Simulation summary

At the PET-OMAD-S (machine-learned potential) level, sulvanite-type copper niobium selenide shows an average volume per atom of 21.8 Å³ per atom.